Calculated properties

| Crystal | Symmetry | System | Method | Result |
|---|---|---|---|---|
| ordered Hf0.375Zr0.625N(01-12) surface | R-3m, rhombohedral | terminated by Hf2Zr2N4 over HfZr3N4 | DFT (r2SCAN) | work function 2.13 eV |
| TiO(SO4) (titanyl sulfate) | C2/c, monoclinic | neutral oxygen vacancy, 8f position, fractional coordinates 0.22, 0.03, 0.67, oxygen-rich environment | DFT (r2SCAN) | E_f 2.54 eV |
| SrCaNiP2O8(01-1) surface | P-1, triclinic | terminated by 2 O over O | r2SCAN+U | sphere-integrated magnetisation of the outermost nickel atoms 1.68 μ_B |
| Pb2B2O5 | P1, triclinic | nickel replacing lead, Wyckoff position 1a (0.75, 0.49, 0.17) | r2SCAN with HSE06 band edges | free-to-bound emission linewidth at room temperature (hole capture in charge state -1) 0.65 eV |